According to r2SCAN, orthorhombic InLaO3 (Pnma) has an rms atomic displacement of lanthanum per Cartesian direction at 298 K of 0.076 Å, an rms atomic displacement of indium per Cartesian direction at 298 K of 0.064 Å and an rms atomic displacement of oxygen per Cartesian direction at 298 K of 0.091 Å.

At the r2SCAN level, hexagonal Ge3Pr2Zn6 (P-62m) shows an rms atomic displacement of praseodymium per Cartesian direction at 298 K of 0.077 Å, an rms atomic displacement of zinc per Cartesian direction at 298 K of 0.108 Å and an rms atomic displacement of germanium per Cartesian direction at 298 K of 0.080 Å.